DFT results

Crystal  Space group  Functional  Polycrystalline transverse sound velocity [km s⁻¹]  Debye characteristic temperature from elastic data [K]
monoclinic Na2YSbS4  P2/m, No. 10  DFT-PBEsol  2.854  335.1
monoclinic Rb4SnGe3Sb2Bi2  Cm, No. 8  DFT-r2SCAN  1.725  171.9
triclinic Ba2SnPb3O6  P1, No. 1  MACE-MPA-0 (machine-learned potential)  1.478  172.6
Sn3Si3N8  R-3m  DFT-PBEsol  4.727  710.2
tetragonal CoGa2Se4  I-42m, No. 121  DFT-r2SCAN  2.299  264.2
orthorhombic BaCaNi2Ru2Ge4  C222, No. 21  MACE-MPA-0 (machine-learned potential)  2.229  276.1
tetragonal GaAl2P2As  I-4m2, No. 119  DFT-PBEsol  3.648  436.8
cubic Sc4Au4SnGe3  P-43m, No. 215  DFT-PBEsol  2.284  278.3